Relaxed structures from a DFT study of the recoil ejection of F from the surface of initially bare Ru(0001), then modified (added F: 1.3 per nm²)

They can include metastable forms, forms that only their symmetry keeps from distorting, and reference structures, such as a clean host or a free molecule. Many lattices were held, and may come from another functional. Learned potentials proposed many of the starting structures, and made any amorphous part.

A slab (1 F and 60 Ru atoms), relaxed in r2SCAN with the first 24 atoms held:
61
Lattice="9.3427 0 0 -4.6713 8.091 0 0 0 24.1" pbc="T T F"
Ru 3.114 0 2
Ru 7.786 0 2
Ru 0.779 1.349 2
Ru 5.45 1.349 2
Ru -1.557 2.697 2
Ru 3.114 2.697 2
Ru 0.779 4.045 2
Ru 5.45 4.045 2
Ru -1.557 5.394 2
Ru 3.114 5.394 2
Ru -3.893 6.742 2
Ru 0.779 6.742 2
Ru 1.557 0 4.126
Ru 6.229 0 4.126
Ru -0.779 1.349 4.126
Ru 3.893 1.349 4.126
Ru 1.557 2.697 4.126
Ru 6.229 2.697 4.126
Ru -0.779 4.045 4.126
Ru 3.893 4.045 4.126
Ru -3.114 5.394 4.126
Ru 1.557 5.394 4.126
Ru -0.779 6.742 4.126
Ru 3.893 6.742 4.126
Ru 0.773 1.344 6.264
Ru 5.447 1.343 6.261
Ru 3.114 2.697 6.264
Ru 7.786 2.69 6.256
Ru 0.775 4.041 6.261
Ru 5.445 4.04 6.256
Ru -1.56 5.392 6.256
Ru 3.112 5.387 6.256
Ru 0.772 6.739 6.256
Ru 5.447 6.737 6.261
Ru -1.558 8.084 6.264
Ru 3.114 8.088 6.256
Ru 6.231 0 8.411
Ru 3.902 1.35 8.403
Ru 8.563 1.349 8.429
Ru 1.554 2.706 8.403
Ru 6.234 2.701 8.411
Ru -0.78 4.048 8.41
Ru 3.895 4.049 8.432
Ru 1.557 5.401 8.411
Ru 6.226 5.393 8.412
Ru -0.778 6.741 8.43
Ru 3.893 6.74 8.412
Ru -3.117 8.086 8.4
Ru 3.114 0.009 10.467
Ru 5.481 1.343 10.458
Ru 0.787 1.353 10.467
Ru -1.562 2.71 10.471
Ru 3.103 2.678 10.469
Ru 0.759 4.07 10.459
Ru 5.468 4.053 10.475
Ru -1.571 5.363 10.471
Ru 3.111 5.414 10.475
Ru 0.792 6.745 10.471
Ru 5.428 6.705 10.459
Ru 3.094 8.064 10.471
F 2.336 1.349 12.121
